Computed values

At the r2SCAN molecular dynamics level, the recoil ejection of Cl from the surface of initially bare Mo(110), then modified (added Cl: 7.2 per nm²) (kick along the outward normal to the Cl atom, which has 3 Cl-Mo bonds to the surface and is outermost, 0.84 nm² cell at 0 K, one trajectory after a recoil of 4.51 eV) (remark: the fragment may still share charge with the slab where its flight was stopped) shows a force pulling the Cl atom back toward the surface at 10.47 fs of 1.89 eV/Å, a force pulling the Cl atom back toward the surface at 22.95 fs of 1.77 eV/Å, a force pulling the Cl atom back toward the surface at 37.62 fs of 1.39 eV/Å, a force pulling the Cl atom back toward the surface at 51.96 fs of 0.96 eV/Å, a force pulling the Cl atom back toward the surface at 71.99 fs of 0.54 eV/Å and a force pulling the Cl atom back toward the surface at 94.9 fs of 0.34 eV/Å. At the r2SCAN molecular dynamics level, the recoil ejection of Cl from the surface of Cl/W(110) at a coverage of 14.2 atoms/nm² (0.85 nm² slab at 0 K, outermost Cl with 1 bond to substrate W, launched at 4.749 eV along the outward normal, single run) shows a force pulling the Cl atom back toward the surface at 10.28 fs of 2.22 eV/Å, a force pulling the Cl atom back toward the surface at 22.55 fs of 2.28 eV/Å, a force pulling the Cl atom back toward the surface at 37.29 fs of 1.64 eV/Å, a force pulling the Cl atom back toward the surface at 55.07 fs of 0.94 eV/Å, a force pulling the Cl atom back toward the surface at 75.74 fs of 0.50 eV/Å and a force pulling the Cl atom back toward the surface at 102.5 fs of 0.20 eV/Å.